Calculated properties

WC predicts that a (101) slab of tetragonal InTe (I4/mcm, no. 140) (5.4-Å-thick slab) has an electron affinity of 4.11 eV.